{"compound": "ScHfTi2N4", "space_group": "P2/m", "method": "WC", "near-Fermi-level density of states (DOS, window half-width ≈ 0.2 eV) [states/eV per atom]": 0.363}
{"compound": "ordered Zr0.75Ti0.25S2", "space_group": "R-3m", "system": "at 8 GPa", "method": "r2SCAN+D3(BJ)", "unit cell dimension a [angstrom]": 7.030, "unit cell dimension c [angstrom]": 16.36, "ρ [g/cm³]": 4.113, "average nearest-neighbor distance [angstrom]": 2.451, "shortest bond length from Zr to its first coordination sphere [angstrom]": 2.504, "largest Zr–ligand distance in the first coordination shell [angstrom]": 2.517}
{"compound": "TaVWRu", "space_group": "P4mm", "system": "-3% uniaxial strain along [110]", "method": "HSE06", "near-Fermi-level density of states (DOS, window half-width ≈ 0.2 eV) [states/eV per atom]": 0.274, "average v_F [10⁵ m/s]": 4.326, "strain energy [meV atom⁻¹]": 13.47, "axial stress under uniaxial loading (tensile positive) [GPa]": -9.200}
{"compound": "BaAl2Ge2", "space_group": "I4/mmm", "method": "MACE-MPA-0 (machine-learned potential)", "formation energy from the elements [eV per atom]": -0.4}
{"compound": "KIn2", "space_group": "Imma", "method": "HISS", "V/N [Å³ per atom]": 32}
{"compound": "lanthanum dibromide (LaBr2)", "space_group": "R3m", "system": "+2.4% biaxial strain in the (0001) plane, other dimensions held", "method": "r2SCAN+D4", "remark": "doubtful: the average over energy may be far from the value at the Fermi level itself, and can even change the other way", "near-Fermi-level density of states (DOS, window half-width ≈ 0.2 eV) [states/eV per atom]": 1.530}
{"compound": "Al6As5Sb", "space_group": "P3m1", "system": "+3% biaxial strain in the (0001) plane", "method": "PBEsol", "strain energy [meV atom⁻¹]": 18.57, "half-trace of the in-plane stress tensor (compression negative) [GPa]": 4.003}
{"compound": "SrRh2As2", "space_group": "I4/mmm", "system": "+1.2% uniaxial strain along [001]", "method": "OFR2", "V/N [Å³ per atom]": 20}
{"compound": "InGa4As2Sb3", "space_group": "R3m", "system": "-1.5% uniaxial strain along [0001]", "method": "PET-OMat-S (machine-learned potential)", "remark": "without LO-TO splitting", "highest-frequency Γ mode without LO–TO splitting [cm⁻¹]": 245}
{"compound": "Mg2CdZnSe4", "space_group": "Cm", "system": "-0.8% biaxial strain in the (001) plane", "method": "HSE06", "theoretical minimum direct band gap [eV]": 2.599}
{"compound": "lithium aluminum disulfide (LiAlS2)", "space_group": "R-3m", "method": "PET-MAD-S 1.6 (machine-learned potential)", "Voigt–Reuss–Hill shear modulus [GPa]": 48.01, "Young's modulus E in the Hill approximation [GPa]": 115.9, "elastic tensor component C11 [GPa]": 169.1, "elastic tensor component C12 [GPa]": 43.20, "elastic tensor component C13 [GPa]": 20.20, "elastic tensor component C33 [GPa]": 108.6}
{"compound": "Sr2CuGa", "space_group": "R3m", "method": "MACE-MPA-0 (machine-learned potential)", "formation energy from the elements [eV per atom]": -0.3}
{"compound": "rubidium hexafluoronickelate(IV) (Rb2NiF6)", "space_group": "Fm-3m", "method": "HSE06", "theoretical minimum direct band gap [eV]": 4.451}
{"compound": "HfW4S10", "space_group": "C2/m", "method": "rVV10", "formation energy from the elements [eV per atom]": -0.9}
{"compound": "InGaAl2Sb4", "space_group": "Amm2", "method": "TASK", "electron effective mass [m_e]": 0.10}
{"compound": "Cu3Co4Ge2", "space_group": "P-3m1", "method": "LDA", "remark": "doubtful: it includes the strain energy of another functional's geometry", "formation energy from the elements [eV per atom]": -0.1}